monoclinic HfO2 [P21/c], C on O's site next to Zr on Hf's site, charge -1, spin 1/2, on the O site with 4 Hf at a mean 2.20 Å, about C1 symmetry, nucleus: O with 3 Hf at 2.04 to 2.15 Å, 2.92 Å from the atom with the most spin by r²SCAN on HSE06 geometries (remark: this charge is never the stable one; in a test radical the isotropic part was over 25% off the all-electron value) → isotropic ¹⁷O hyperfine constant A_iso -8.51 MHz, axial component of the ¹⁷O hyperfine tensor, (A∥ − A_iso)/2 -4.03 MHz
rutile SnO2 [P42/mnm], Pd on Sn's site, charge +1, spin 1/2, about C2v symmetry, nucleus: O with 1 Pd at 1.95 Å and 2 Sn at 2.27 Å, with the most spin by HSE → isotropic ¹⁷O hyperfine constant A_iso -57.9 MHz, axial component of the ¹⁷O hyperfine tensor, (A∥ − A_iso)/2 -116 MHz, C_Q(¹⁷O) -9.26 MHz, asymmetry parameter η 0.80, Voronoi spin population of the atom 0.778 electrons, PAW-sphere s spin population of the atom 0.013 electrons
theta-Al2O3 [C2/m], defect pair of a Ga atom occupying an Al lattice site and an O-site vacancy, charge -1, spin 1/2, on the Al site with 4 O at a mean 1.77 Å and the O site with 3 Al at a mean 1.79 Å, about C1 symmetry, nucleus: O with 4 Al at 1.79 to 2.03 Å, 2.03 Å from the atom with the most spin by r²SCAN on HSE06 geometries (remark: in a test radical the isotropic part was over 25% off the all-electron value) → isotropic ¹⁷O hyperfine constant A_iso -66.3 MHz, axial component of the ¹⁷O hyperfine tensor, (A∥ − A_iso)/2 -5.76 MHz
hafnon (HfSiO4), defect pair of an Al atom occupying a Si lattice site and the H interstitial, charge -1, spin 1/2, about C1 symmetry, nucleus: O with 1 Si at 1.64 Å and 2 Hf at 2.15 to 2.19 Å, 2.1 Å from the atom with the most spin by DD-PBE0 on HSE06 geometries (remark: this charge is never the stable one) → isotropic ¹⁷O hyperfine constant A_iso -36.4 MHz, axial component of the ¹⁷O hyperfine tensor, (A∥ − A_iso)/2 -9.10 MHz, C_Q(¹⁷O) -2.87 MHz, Voronoi spin population of the atom 0.051 electrons